Relaxed structures from a DFT study of interstitial H near the interface of SiO2 on 4H-SiC(11-20)

They can include metastable forms and reference structures, such as a clean host or a free molecule. Learned potentials proposed many of the starting structures, and made any amorphous part.

A periodic cell (C160H9O114Si212, charge +1), relaxed in HSE06:
495
Lattice="10.6618 10.0772 0 -10.6618 10.0772 0 0.455 0.5969 26.1351" pbc="T T T"
C -2.558 12.19 0.544
C 8.104 12.191 0.543
C -4.246 9.519 0.622
C 6.416 9.519 0.622
Si -7.861 10.228 0.633
Si 2.8 10.228 0.633
C -7.834 12.152 0.595
C 2.827 12.151 0.596
Si 4.573 5.187 0.739
C -6.112 7.075 0.669
C 4.551 7.075 0.672
Si -4.319 7.62 0.675
Si 6.343 7.62 0.677
Si -2.545 10.286 0.731
Si 8.117 10.287 0.731
Si 4.572 15.264 0.737
Si 1.026 2.634 0.778
C 0.935 4.53 0.794
C -4.326 4.595 0.838
Si -0.739 5.351 0.804
C -0.611 7.22 0.755
C -9.583 9.513 0.761
C 1.079 9.512 0.761
Si 1.024 12.711 0.779
Si -4.331 12.802 0.785
Si 6.331 12.802 0.784
C 0.935 14.607 0.793
C -4.326 14.672 0.839
Si -0.739 15.429 0.804
C -0.611 17.297 0.755
Si 1.175 7.669 0.906
Si 1.175 17.746 0.904
Si -1.641 2.727 2.148
Si -1.641 12.804 2.148
Si 0.127 0.169 2.232
C -3.39 7.106 2.233
C 7.272 7.106 2.234
Si -1.615 7.77 2.245
C -6.988 9.614 2.204
C 3.674 9.614 2.205
C -1.647 9.656 2.242
C 9.015 9.657 2.242
Si -5.213 10.223 2.168
Si 0.126 10.246 2.233
Si 5.448 10.223 2.168
Si -6.964 12.742 2.193
Si 3.698 12.742 2.193
Si -1.615 17.847 2.245
C 0.12 2.053 2.269
C 3.685 4.549 2.255
C -1.634 4.618 2.284
Si -3.411 5.223 2.323
Si 1.912 5.159 2.3
Si -6.942 7.711 2.257
Si 3.719 7.711 2.26
C -5.201 12.111 2.269
C 0.119 12.13 2.27
C 5.461 12.111 2.268
C 3.684 14.626 2.253
C -1.634 14.695 2.284
Si 1.912 15.236 2.299
Si -3.411 15.3 2.324
C 1.985 7.03 2.386
C 1.985 17.107 2.385
C -4.305 9.614 3.731
C 6.357 9.614 3.732
C -7.869 12.134 3.746
C 2.793 12.134 3.746
C -2.529 12.163 3.729
C 8.133 12.163 3.728
Si 1.012 2.678 3.799
C -4.313 4.57 3.824
C 1.017 4.559 3.828
Si -0.75 5.212 3.815
Si 4.579 5.197 3.79
C -6.048 7.097 3.782
C -0.745 7.113 3.793
C 4.614 7.097 3.785
Si -4.282 7.73 3.771
Si 1.037 7.718 3.832
Si 6.38 7.73 3.773
C -9.634 9.607 3.771
C 1.028 9.607 3.772
Si -7.862 10.242 3.753
Si 2.8 10.242 3.754
Si -2.535 10.271 3.766
Si 8.126 10.271 3.766
Si -4.311 12.757 3.789
Si 1.012 12.755 3.799
Si 6.351 12.757 3.788
C -4.313 14.647 3.825
C 1.017 14.636 3.828
Si -0.75 15.289 3.815
Si 4.578 15.275 3.789
C -0.745 17.19 3.793
Si 1.036 17.795 3.831
Si 0.132 0.166 5.31
C 0.127 2.056 5.33
Si -1.646 2.691 5.294
C -1.643 4.578 5.338
C 3.688 4.571 5.324
Si -3.419 5.206 5.34
Si 1.915 5.201 5.342
C -3.406 7.103 5.316
C 7.255 7.103 5.318
Si -6.962 7.722 5.31
Si -1.637 7.732 5.32
Si 3.701 7.722 5.314
C -6.973 9.611 5.296
C -1.648 9.623 5.305
C 3.689 9.611 5.297
C 9.013 9.623 5.305
Si -5.199 10.242 5.286
Si 0.132 10.244 5.311
Si 5.463 10.243 5.286
C -5.2 12.135 5.321
C 0.127 12.133 5.33
C 5.462 12.135 5.32
Si -6.977 12.758 5.293
Si -1.645 12.769 5.295
Si 3.684 12.759 5.293
C 3.687 14.648 5.323
C -1.643 14.655 5.338
Si -3.418 15.284 5.341
Si 1.914 15.278 5.342
Si -1.637 17.81 5.321
C 1.924 7.097 5.357
C 1.924 17.174 5.354
C -6.075 7.099 6.844
Si -4.302 7.726 6.843
Si 6.36 7.726 6.846
C -4.31 9.614 6.833
C 6.351 9.614 6.833
Si -7.864 10.243 6.835
Si -2.536 10.249 6.839
Si 2.798 10.244 6.835
Si 8.126 10.249 6.839
C -7.868 12.137 6.835
C -2.537 12.142 6.839
C 2.794 12.137 6.835
C 8.125 12.142 6.839
Si 1.017 2.684 6.861
C -4.309 4.574 6.87
C 1.023 4.573 6.875
Si -0.751 5.208 6.861
Si 4.58 5.204 6.855
C -0.745 7.105 6.857
C 4.586 7.099 6.85
Si 1.029 7.726 6.872
C -9.641 9.614 6.851
C 1.021 9.614 6.853
Si -4.313 12.762 6.854
Si 1.017 12.762 6.862
Si 6.348 12.762 6.854
C -4.309 14.651 6.871
C 1.023 14.65 6.875
Si -0.751 15.286 6.863
Si 4.579 15.282 6.854
C -0.747 17.182 6.858
Si 1.029 17.803 6.87
C 0.125 2.064 8.404
Si -1.65 2.688 8.38
C -1.641 4.577 8.392
C 3.69 4.573 8.392
Si -3.416 5.208 8.393
Si 1.917 5.206 8.4
C -3.41 7.102 8.38
C 1.921 7.102 8.408
C 7.249 7.102 8.385
Si -6.967 7.723 8.373
Si -1.638 7.729 8.383
Si 3.696 7.724 8.379
C -6.977 9.611 8.375
C -1.648 9.618 8.38
C 3.684 9.612 8.378
C 9.013 9.617 8.379
Si -5.203 10.244 8.372
Si 0.127 10.249 8.386
Si 5.46 10.245 8.372
C -5.204 12.139 8.393
C 0.125 12.142 8.405
C 5.457 12.139 8.392
Si -6.981 12.76 8.37
Si -1.65 12.767 8.381
Si 3.68 12.762 8.371
C 3.69 14.65 8.391
C -1.641 14.654 8.393
Si -3.415 15.284 8.395
Si 1.916 15.284 8.402
C 1.919 17.179 8.401
Si -1.638 17.806 8.386
Si 0.128 20.324 8.385
Si 1.013 2.686 9.941
C -4.302 4.575 9.932
C 1.028 4.576 9.94
Si -0.747 5.208 9.914
Si 4.587 5.202 9.921
C -6.07 7.096 9.897
C -0.739 7.104 9.919
C 4.588 7.097 9.913
Si -4.298 7.726 9.908
Si 1.029 7.732 9.93
Si 6.363 7.727 9.914
C -9.649 9.62 9.927
C -4.316 9.616 9.914
C 1.013 9.622 9.931
C 6.344 9.616 9.914
Si -7.871 10.239 9.91
Si -2.542 10.248 9.91
Si 2.79 10.244 9.909
Si 8.122 10.246 9.91
C -7.876 12.133 9.9
C -2.544 12.142 9.921
C 2.785 12.135 9.901
C 8.117 12.141 9.92
Si -4.319 12.763 9.931
Si 1.012 12.769 9.943
Si 6.342 12.764 9.93
C -4.303 14.652 9.934
C 1.028 14.655 9.942
Si -0.746 15.286 9.919
Si 4.584 15.28 9.921
C -0.743 17.181 9.922
Si 1.031 17.805 9.929
C -1.628 4.576 11.448
C -3.383 7.103 11.438
C 7.267 7.103 11.449
Si -6.956 7.711 11.423
Si -1.62 7.737 11.443
Si 3.699 7.717 11.435
C -6.982 9.601 11.449
C -1.655 9.623 11.449
C 9.006 9.621 11.445
Si -5.219 10.249 11.446
Si 5.443 10.254 11.443
Si -6.993 12.751 11.424
Si 3.667 12.76 11.426
C 0.107 2.076 11.501
Si -1.664 2.687 11.453
C 3.696 4.561 11.458
Si -3.407 5.206 11.457
Si 1.934 5.208 11.458
C 1.925 7.106 11.478
C 3.677 9.603 11.453
Si 0.115 10.268 11.459
C -5.219 12.142 11.476
C 5.442 12.144 11.475
C 0.108 12.162 11.506
Si -1.662 12.771 11.455
C 3.695 14.64 11.458
C -1.63 14.658 11.453
Si -3.406 15.283 11.459
Si 1.929 15.29 11.471
C 1.93 17.182 11.457
Si -1.616 17.812 11.456
Si 0.12 20.329 11.463
C -6.009 7.036 12.895
C 4.615 7.035 12.936
Si -4.277 7.738 12.948
C -7.928 12.104 12.904
C 2.73 12.116 12.908
Si 1.013 2.697 13.044
C -4.284 4.571 13.012
C 1.079 4.61 13.026
Si -0.722 5.227 12.954
Si 4.603 5.151 12.992
C -0.719 7.11 12.993
Si 6.376 7.741 12.959
Si 1.03 7.766 12.986
C -4.354 9.627 12.98
C 0.995 9.631 13.005
C 6.309 9.629 12.973
Si -7.896 10.222 12.978
Si -2.58 10.228 12.978
Si 2.765 10.244 12.97
Si 8.088 10.225 12.973
C -2.579 12.125 12.989
C 8.08 12.123 12.987
Si -4.332 12.761 13.026
Si 1.013 12.815 13.049
Si 6.326 12.766 13.026
C -4.285 14.648 13.015
C 1.08 14.707 13.043
Si 4.597 15.238 12.998
Si -0.714 15.313 12.962
C -0.711 17.194 12.998
Si 1.074 17.82 13.006
C 0.998 19.697 12.999
Si -1.687 2.724 14.432
Si -6.802 7.683 14.391
Si -7.085 12.639 14.424
Si 3.566 12.685 14.426
Si -1.694 12.825 14.432
C -1.627 4.607 14.463
Si 2.02 5.197 14.539
Si -3.383 5.301 14.488
C -3.397 7.161 14.501
C 7.252 7.168 14.505
Si -1.645 7.701 14.515
Si 3.878 7.685 14.456
C -6.947 9.526 14.479
C 3.731 9.53 14.461
C -1.668 9.557 14.464
C 8.985 9.56 14.457
Si 10.697 10.214 14.499
Si 0.018 10.262 14.479
C -1.633 14.7 14.471
Si -3.38 15.384 14.492
C 2.077 17.29 14.527
Si -1.642 17.782 14.52
C 0.06 2.037 14.58
C 3.739 4.475 14.578
C 2.026 7.247 14.581
Si -5.214 10.215 14.567
Si 5.468 10.232 14.55
C -5.297 12.112 14.555
C 0.052 12.145 14.573
C 5.351 12.123 14.554
C 3.725 14.582 14.581
Si 1.991 15.411 14.59
H 1.377 6.876 15.394
H -2.167 9.935 15.365
H 8.496 9.941 15.36
H -7.779 12.152 15.63
H 2.871 12.184 15.626
O -5.901 7.271 15.726
O -4.228 5.006 15.85
O 0.98 5.067 15.784
O -0.913 6.918 15.819
O 4.755 7.29 15.786
O -7.604 9.484 15.785
O -4.457 9.469 15.82
O 6.198 9.479 15.816
O 3.134 9.608 15.799
O 5.474 12.769 15.848
O -4.242 15.091 15.849
O 0.957 15.145 15.813
O -0.968 17.007 15.843
O 0.562 19.546 15.85
Si -0.65 5.298 15.886
O 0.581 9.591 15.871
O -5.176 12.756 15.852
Si -0.647 15.401 15.904
O 0.344 2.449 15.96
Si -4.369 7.826 15.973
Si 6.311 7.84 15.985
O -2.203 12.424 15.955
O 8.465 12.421 15.959
O 0.334 12.524 15.961
Si -5.663 14.334 15.993
Si 4.989 14.358 15.982
Si 1.786 18.491 15.956
Si 1.847 8.652 16.056
Si -0.963 2.804 16.932
Si -0.971 12.895 16.929
O -1.029 4.428 17.2
O -1.06 14.512 17.204
O 1.661 17.704 17.346
O 4.351 4.58 17.418
O -3.722 7.504 17.426
O 6.955 7.517 17.434
O 1.716 7.749 17.358
O 4.361 14.676 17.418
O -0.96 2.081 18.334
O -0.954 12.158 18.328
Si -3.509 8.128 18.923
Si 7.174 8.135 18.933
Si 1.725 17.879 18.949
Si 1.732 7.848 18.99
O -2.064 8.873 18.984
O 8.61 8.889 18.99
Si -6.117 14.355 18.989
Si 4.545 14.365 18.986
O -7.364 8.053 19.221
O -4.817 9.056 19.151
O 5.86 9.056 19.159
O 3.302 8.076 19.271
O -6.643 12.886 19.3
O 3.959 12.918 19.297
O 0.609 8.949 19.359
O -4.56 14.433 19.371
O 6.108 14.388 19.358
O 0.623 18.997 19.354
O -6.953 10.44 19.639
O 3.749 10.464 19.626
O 1.389 6.499 19.811
O 1.398 16.555 19.828
Si -1.333 2.13 19.906
O 3.709 5.327 19.855
Si -6.264 9.03 19.868
Si 4.424 9.053 19.891
Si -1.341 12.219 19.894
O 3.75 15.43 19.872
Si -0.851 9.231 20.017
Si -0.823 19.3 20.015
O -3.475 7.08 20.141
O 7.205 7.086 20.146
O 7.779 12.549 20.131
O -2.889 12.578 20.104
O 1.727 2.026 20.263
Si -7.35 11.831 20.267
Si 3.304 11.837 20.267
O 1.709 12.046 20.28
O -1.006 10.763 20.454
O 9.7 10.758 20.456
Si -3.786 13.794 20.644
Si 6.878 13.776 20.645
O -0.484 3.224 20.724
O -0.481 13.297 20.723
Si 2.455 5.728 20.78
Si 2.47 15.791 20.783
Si 0.994 3.008 21.315
O -2.93 4.875 21.324
Si 0.996 13.063 21.314
O -2.926 14.958 21.336
O 1.731 4.44 21.401
O -0.932 8.438 21.407
O -6.074 8.652 21.423
O 4.609 8.681 21.445
O 1.769 14.475 21.379
O -0.93 18.509 21.407
Si -3.49 6.359 21.589
Si -3.484 16.443 21.594
O -4.835 13.312 21.747
O -6.929 11.872 21.819
O 3.733 11.871 21.818
O 5.825 13.31 21.751
O 3.022 6.642 21.99
O 3.019 16.691 22.015
O -5.004 6.372 22.169
O 5.656 6.38 22.157
Si -6.258 7.371 22.393
Si 4.41 7.384 22.393
O -2.548 7.014 22.722
Si -5.645 12.296 22.683
Si 5.015 12.294 22.685
O -2.55 17.098 22.732
O 1.017 2.334 22.793
Si -1.673 8.363 22.835
O 1.009 12.403 22.799
Si -1.669 18.445 22.834
O -4.749 11.016 23.015
O 5.912 11.014 23.017
O -2.67 9.583 23.157
O 7.996 9.589 23.154
O -6.269 7.886 23.919
O 4.392 7.879 23.924
O -0.531 8.28 23.983
Si -3.461 10.746 23.952
Si 7.202 10.746 23.952
O -2.571 12.102 23.963
O 8.09 12.104 23.963
O -6.115 13.003 24.043
O 4.544 12.998 24.046
O -0.529 18.36 23.984
O -0.616 3.775 24.078
O -0.618 13.854 24.079
Si 0.864 3.144 24.181
Si 0.861 13.218 24.183
O 2.231 4.025 24.365
O 2.228 14.1 24.365
O -3.064 4.557 24.466
O -3.065 14.634 24.467
Si -2.009 3.305 24.778
Si -2.011 13.381 24.779
Si 3.646 3.668 25.139
Si 3.643 13.744 25.139
Si -6.704 8.344 25.392
Si 3.958 8.343 25.397
Si -0.359 8.975 25.425
O -4.177 10.474 25.407
O 6.486 10.472 25.407
Si -0.359 19.054 25.425
Si -2.891 5.787 25.534
O -3.213 7.406 25.487
O 7.448 7.406 25.488
O -6.79 9.981 25.499
O 3.871 9.979 25.5
O -1.513 10.106 25.549
O 9.149 10.107 25.549
Si -2.891 15.864 25.535
O 0.771 2.451 25.646
O 4.321 5.092 25.557
O 0.966 9.949 25.555
O 0.768 12.527 25.648
O 4.32 15.168 25.556
O 0.966 20.028 25.556
O -1.284 5.642 25.708
O 2.472 7.739 25.725
O -1.284 15.72 25.708
O 2.472 17.817 25.722
H -4.647 12.964 25.754
H 6.015 12.964 25.753
H 1.915 5.527 26.059
H 1.914 15.603 26.058

A periodic cell (C160H9O114Si212, net moment 1 μB), relaxed in HSE06:
495
Lattice="10.6618 10.0772 0 -10.6618 10.0772 0 0.455 0.5969 26.1351" pbc="T T T"
C -2.559 12.19 0.546
C 8.105 12.19 0.543
C -4.249 9.519 0.63
C 6.416 9.518 0.622
Si -7.861 10.226 0.632
Si 2.8 10.223 0.632
C 2.827 12.148 0.594
C -7.832 12.151 0.593
Si 4.574 5.186 0.744
C -6.112 7.074 0.67
C 4.551 7.073 0.678
Si -4.32 7.619 0.679
Si 6.343 7.619 0.679
Si -2.547 10.286 0.738
Si 8.117 10.285 0.732
Si 4.571 15.264 0.739
Si 1.026 2.632 0.774
C 0.935 4.528 0.793
C -4.326 4.594 0.838
Si -0.739 5.349 0.806
C -0.612 7.218 0.761
C -9.583 9.511 0.761
C 1.078 9.51 0.761
Si 1.024 12.708 0.779
Si -4.331 12.802 0.788
Si 6.332 12.801 0.784
C 0.935 14.604 0.793
C -4.325 14.671 0.841
Si -0.739 15.427 0.805
C -0.611 17.296 0.755
Si 1.174 7.667 0.909
Si 1.175 17.744 0.905
Si -1.64 2.726 2.149
Si 0.127 0.168 2.232
C -3.391 7.105 2.235
C 7.272 7.106 2.235
Si -1.615 7.769 2.25
C -6.988 9.613 2.204
C 3.674 9.613 2.204
C -1.647 9.655 2.245
C 9.015 9.655 2.242
Si -5.214 10.222 2.175
Si 0.126 10.245 2.234
Si 5.448 10.222 2.17
Si -6.964 12.741 2.195
Si 3.698 12.74 2.194
Si -1.641 12.803 2.151
Si -1.614 17.846 2.247
C 0.121 2.052 2.266
C 3.685 4.547 2.256
C -1.635 4.617 2.284
Si -3.411 5.222 2.324
Si 1.912 5.158 2.3
Si -6.943 7.71 2.259
Si 3.72 7.709 2.264
C -5.201 12.11 2.271
C 0.119 12.129 2.27
C 5.461 12.11 2.268
C 3.684 14.624 2.253
C -1.634 14.694 2.284
Si 1.912 15.235 2.3
Si -3.41 15.299 2.326
C 1.986 7.028 2.387
C 1.985 17.105 2.384
C -4.305 9.614 3.734
C 6.357 9.614 3.731
C -7.869 12.133 3.745
C 2.793 12.133 3.745
C -2.529 12.163 3.729
C 8.133 12.162 3.727
Si 1.012 2.677 3.798
C -4.313 4.569 3.823
C 1.017 4.558 3.826
Si -0.75 5.21 3.816
Si 4.579 5.197 3.793
C -6.048 7.096 3.781
C -0.744 7.112 3.794
C 4.615 7.096 3.786
Si -4.282 7.729 3.774
Si 1.037 7.717 3.833
Si 6.381 7.73 3.775
C -9.634 9.606 3.77
C 1.028 9.606 3.771
Si -7.862 10.241 3.754
Si 2.8 10.241 3.755
Si -2.535 10.27 3.77
Si 8.127 10.27 3.767
Si -4.311 12.757 3.792
Si 1.012 12.754 3.8
Si 6.351 12.756 3.789
C -4.312 14.647 3.825
C 1.017 14.635 3.827
Si -0.75 15.288 3.817
Si 4.578 15.273 3.79
C -0.744 17.189 3.792
Si 1.037 17.794 3.832
Si 0.133 0.165 5.311
C 0.127 2.055 5.326
Si -1.645 2.691 5.295
C -1.643 4.577 5.336
C 3.688 4.571 5.324
Si -3.418 5.206 5.341
Si 1.915 5.201 5.343
C -3.406 7.102 5.315
C 7.256 7.102 5.317
Si -6.961 7.721 5.312
Si -1.637 7.732 5.322
Si 3.701 7.721 5.316
C -6.973 9.611 5.295
C -1.648 9.623 5.306
C 3.689 9.61 5.297
C 9.014 9.622 5.304
Si -5.198 10.242 5.29
Si 0.133 10.243 5.313
Si 5.463 10.242 5.288
C -5.199 12.135 5.321
C 0.127 12.133 5.329
C 5.462 12.134 5.318
Si -6.977 12.758 5.295
Si -1.645 12.768 5.297
Si 3.684 12.758 5.295
C 3.687 14.648 5.322
C -1.643 14.655 5.338
Si -3.418 15.284 5.344
Si 1.915 15.278 5.344
Si -1.637 17.809 5.322
C 1.925 7.096 5.353
C 1.924 17.173 5.353
C -6.075 7.099 6.842
C 4.588 7.099 6.849
Si -4.301 7.726 6.845
Si 6.361 7.726 6.848
C -9.64 9.614 6.849
C -4.31 9.614 6.833
C 6.351 9.614 6.832
Si -7.863 10.243 6.837
Si -2.534 10.249 6.844
Si 2.798 10.243 6.839
Si 8.127 10.248 6.841
C -7.867 12.137 6.833
C -2.537 12.142 6.839
C 2.794 12.137 6.833
C 8.124 12.141 6.836
Si 1.017 2.684 6.861
C -4.309 4.574 6.868
C 1.023 4.572 6.871
Si -0.75 5.208 6.862
Si 4.58 5.205 6.858
C -0.745 7.104 6.855
Si 1.031 7.726 6.87
C 1.021 9.614 6.851
Si -4.313 12.763 6.857
Si 1.017 12.762 6.863
Si 6.348 12.762 6.855
C 1.023 14.65 6.873
C -4.308 14.652 6.871
Si -0.75 15.286 6.865
Si 4.58 15.281 6.855
C -0.746 17.182 6.857
Si 1.03 17.803 6.871
C 0.124 2.062 8.399
Si -1.65 2.688 8.381
C -1.641 4.576 8.388
C 3.691 4.574 8.391
Si -3.415 5.208 8.394
Si 1.916 5.205 8.4
C -3.409 7.103 8.378
C 1.922 7.101 8.396
C 7.251 7.103 8.384
Si -6.966 7.724 8.374
Si -1.636 7.729 8.386
Si 3.696 7.723 8.383
C -6.975 9.612 8.374
C -1.647 9.618 8.38
C 3.685 9.612 8.378
C 9.014 9.617 8.377
Si -5.201 10.245 8.376
Si 0.129 10.249 8.389
Si 5.459 10.245 8.374
C -5.204 12.139 8.392
C 0.125 12.142 8.402
C 5.457 12.139 8.39
Si -6.981 12.762 8.373
Si -1.649 12.767 8.384
Si 3.68 12.761 8.372
C -1.641 14.655 8.393
C 3.69 14.65 8.389
Si -3.415 15.285 8.398
Si 1.916 15.283 8.403
C 1.921 17.178 8.398
Si -1.637 17.806 8.388
Si 0.129 20.324 8.386
Si 1.012 2.685 9.941
C -4.302 4.576 9.929
C 1.027 4.573 9.931
Si -0.745 5.207 9.915
Si 4.585 5.206 9.927
C -6.068 7.097 9.894
C -0.738 7.103 9.914
C 4.591 7.099 9.911
Si -4.294 7.728 9.91
Si 1.033 7.728 9.924
Si 6.363 7.728 9.917
C -9.645 9.619 9.922
C -4.313 9.617 9.914
C 1.014 9.621 9.928
C 6.345 9.618 9.911
Si -7.868 10.242 9.912
Si -2.538 10.248 9.916
Si 2.791 10.243 9.917
Si 8.121 10.247 9.91
C -7.875 12.135 9.898
C -2.543 12.143 9.92
C 2.786 12.136 9.899
C 8.116 12.141 9.916
Si -4.318 12.765 9.934
Si 1.012 12.768 9.944
Si 6.342 12.765 9.931
C -4.303 14.653 9.933
C 1.029 14.655 9.94
Si -0.746 15.287 9.921
Si 4.585 15.282 9.921
C -0.741 17.181 9.921
Si 1.033 17.807 9.928
C -1.63 4.575 11.442
C -3.379 7.105 11.434
C 1.926 7.101 11.444
C 7.27 7.106 11.448
Si -6.953 7.715 11.421
Si -1.61 7.734 11.45
Si 3.698 7.715 11.444
C -6.977 9.603 11.447
C 9.008 9.621 11.441
Si -5.213 10.253 11.45
Si 5.442 10.255 11.444
Si -6.993 12.759 11.428
Si 3.667 12.763 11.426
C 0.104 2.067 11.492
Si -1.662 2.688 11.451
C 3.697 4.567 11.459
Si -3.403 5.208 11.456
Si 1.927 5.204 11.461
C -1.651 9.623 11.45
C 3.676 9.607 11.458
Si 0.123 10.259 11.469
C -5.217 12.145 11.473
C 5.441 12.147 11.471
C 0.109 12.161 11.501
Si -1.661 12.771 11.456
C 3.697 14.645 11.455
C -1.63 14.659 11.452
Si -3.408 15.288 11.463
Si 1.931 15.295 11.469
C 1.933 17.186 11.454
Si -1.618 17.813 11.457
Si 0.119 20.328 11.459
C -6.003 7.045 12.888
C 4.619 7.066 12.947
Si -4.268 7.742 12.947
C -7.928 12.101 12.897
C 2.727 12.126 12.905
Si 1.01 2.699 13.036
C -4.279 4.577 13.011
C 1.069 4.579 13.01
Si -0.711 5.222 12.952
Si 4.591 5.173 13.009
C -0.709 7.106 12.986
Si 1.067 7.734 12.99
Si 6.365 7.746 12.959
C -4.343 9.631 12.981
C 1.002 9.62 13.005
C 6.317 9.636 12.965
Si -7.894 10.226 12.976
Si -2.563 10.228 12.989
Si 2.76 10.247 12.986
Si 8.09 10.229 12.97
C -2.579 12.128 12.986
C 8.081 12.127 12.985
Si -4.334 12.768 13.027
Si 1.012 12.824 13.04
Si 6.327 12.771 13.024
C -4.289 14.656 13.013
C 1.08 14.716 13.038
Si 4.604 15.248 12.993
Si -0.717 15.318 12.963
C -0.712 17.198 12.998
Si 1.073 17.824 13.003
C 0.999 19.697 12.995
Si -1.683 2.733 14.429
C 2.072 7.098 14.438
Si -6.795 7.688 14.386
Si -7.084 12.646 14.417
Si 3.563 12.709 14.416
Si -1.694 12.832 14.427
C -1.621 4.612 14.464
Si 2.001 5.247 14.528
Si -3.369 5.309 14.488
C -3.387 7.17 14.497
C 7.245 7.175 14.506
Si -1.621 7.7 14.518
Si 3.795 7.715 14.467
C -6.941 9.528 14.475
C -1.638 9.558 14.473
C 3.716 9.575 14.486
C 8.987 9.562 14.454
Si 5.461 10.238 14.535
Si 10.696 10.217 14.495
Si 0.052 10.269 14.485
C 5.343 12.134 14.549
C -1.638 14.708 14.47
Si -3.39 15.394 14.492
C 2.082 17.296 14.52
Si -1.652 17.786 14.52
C 0.059 2.034 14.574
C 3.73 4.46 14.569
Si -5.208 10.22 14.565
C -5.294 12.111 14.551
C 0.048 12.163 14.551
C 3.732 14.603 14.572
Si 1.993 15.421 14.584
H 1.558 7.382 15.357
H -2.139 9.932 15.373
H 8.494 9.947 15.353
H -7.772 12.134 15.617
H 2.847 12.277 15.626
O -5.894 7.276 15.722
O -4.226 5.024 15.849
O 0.98 5.057 15.785
O -0.94 6.924 15.837
O 4.729 7.323 15.784
O -7.598 9.486 15.782
O -4.453 9.474 15.82
O 6.206 9.494 15.8
O 3.248 9.852 15.838
O -5.174 12.759 15.846
O 5.482 12.785 15.84
O -4.254 15.096 15.846
O 0.958 15.16 15.809
O -0.97 17.013 15.844
O 0.565 19.548 15.846
Si -0.624 5.317 15.888
O 0.63 9.75 15.902
O 0.338 12.553 15.939
Si -0.649 15.407 15.9
Si 1.79 18.497 15.947
O 0.344 2.437 15.958
Si -4.36 7.831 15.967
Si 6.279 7.853 15.974
O -2.198 12.428 15.952
O 8.465 12.426 15.955
Si -5.679 14.338 15.974
Si 4.994 14.371 15.973
Si 1.961 9.576 16.786
Si -0.959 2.817 16.921
Si -0.964 12.901 16.918
O -1.031 4.434 17.195
O -1.054 14.516 17.203
O 1.672 17.71 17.341
O 4.354 4.568 17.415
O -3.731 7.519 17.435
O 6.933 7.537 17.429
O 1.814 8.041 17.398
O 4.363 14.677 17.414
O -0.958 2.087 18.326
O -0.935 12.157 18.318
Si -3.512 8.142 18.928
Si 7.178 8.137 18.925
Si 1.739 17.871 18.942
Si 1.774 7.877 19.014
O -2.056 8.87 19.001
O 8.624 8.876 18.986
Si -6.1 14.324 18.975
Si 4.549 14.348 18.975
O -7.345 8.021 19.222
O -4.816 9.082 19.164
O 5.881 9.073 19.192
O -6.563 12.826 19.274
O 3.986 12.887 19.277
O 3.341 8.026 19.408
O -4.546 14.444 19.369
O 6.111 14.385 19.355
O 0.641 18.989 19.361
O 0.631 8.937 19.476
O 1.414 6.477 19.747
O -7.015 10.407 19.669
O 3.751 10.439 19.672
O 1.402 16.544 19.816
Si -1.327 2.13 19.893
O 3.706 5.245 19.877
Si -6.267 9.022 19.873
Si 4.46 9.046 19.95
Si -1.334 12.215 19.881
O 3.743 15.39 19.88
Si -0.854 9.225 20.05
Si -0.812 19.297 20.007
O 7.208 7.082 20.139
O 7.784 12.544 20.131
O -2.881 12.579 20.086
O 1.753 2.098 20.241
O -3.495 7.098 20.153
Si -7.338 11.835 20.256
Si 3.313 11.835 20.268
O 1.721 12.059 20.275
O 9.715 10.757 20.442
O -1.011 10.765 20.462
Si -3.772 13.796 20.634
Si 6.887 13.776 20.637
O -0.488 3.225 20.722
O -0.478 13.293 20.718
Si 2.457 5.732 20.76
Si 2.466 15.781 20.779
Si 0.995 3.041 21.309
O -2.924 4.882 21.311
Si 0.996 13.062 21.314
O -2.908 14.956 21.33
O 1.691 4.489 21.429
O -0.976 8.435 21.437
O -6.066 8.642 21.428
O 1.752 14.481 21.395
O -0.924 18.517 21.407
O 4.679 8.697 21.507
Si -3.502 6.356 21.59
Si -3.477 16.438 21.585
O -4.81 13.309 21.748
O -6.922 11.89 21.81
O 3.735 11.899 21.82
O 5.842 13.317 21.755
O 3.037 6.656 21.965
O 3.013 16.689 22.007
O -5.017 6.351 22.169
O 5.666 6.358 22.158
Si -6.262 7.361 22.392
Si 4.427 7.373 22.402
O -2.576 7.001 22.745
Si -5.64 12.307 22.678
Si 5.022 12.307 22.685
O -2.548 17.1 22.726
O 1.025 2.346 22.781
O 1.007 12.397 22.797
Si -1.668 18.447 22.83
Si -1.704 8.351 22.863
O -4.761 11.019 23.025
O 5.913 11.023 23.02
O -2.698 9.571 23.187
O 7.996 9.589 23.154
O 4.395 7.842 23.941
O -6.273 7.876 23.919
O -0.551 8.268 24
Si -3.476 10.749 23.964
Si 7.202 10.747 23.951
O -2.576 12.099 23.967
O 8.095 12.102 23.965
O -6.111 13.016 24.037
O 4.552 13.008 24.048
O -0.531 18.36 23.983
O -0.614 3.775 24.077
O -0.619 13.848 24.08
Si 0.868 3.146 24.174
Si 0.86 13.213 24.182
O 2.233 4.029 24.366
O 2.227 14.095 24.363
O -3.062 4.554 24.468
O -3.065 14.632 24.468
Si -2.006 3.303 24.78
Si -2.012 13.378 24.781
Si 3.648 3.671 25.139
Si 3.643 13.745 25.14
Si -6.706 8.34 25.392
Si 3.957 8.332 25.403
Si -0.365 8.972 25.434
O -4.186 10.484 25.422
O 6.486 10.472 25.407
Si -0.36 19.052 25.425
Si -2.891 5.786 25.534
O -3.213 7.406 25.491
O 7.447 7.404 25.489
O -6.793 9.976 25.497
O 3.871 9.97 25.499
Si -2.892 15.863 25.537
O 0.776 2.45 25.638
O 4.322 5.094 25.561
O 0.963 9.944 25.555
O -1.514 10.107 25.557
O 9.149 10.106 25.55
O 0.769 12.524 25.647
O 4.315 15.17 25.558
O 0.965 20.026 25.555
O -1.284 5.643 25.708
O 2.469 7.734 25.729
O -1.284 15.72 25.708
O 2.47 17.814 25.723
H -4.648 12.969 25.755
H 6.016 12.963 25.753
H 1.913 5.527 26.058
H 1.913 15.602 26.057
